DFT results

1. 1T-niobium disulfide: r²SCAN (remark: doubtful: it includes the strain energy of another functional's geometry) formation enthalpy -1.2 eV atom⁻¹; vs measured: NbS2 (phase not stated): formation enthalpy -356 kJ/mol (298.15 K)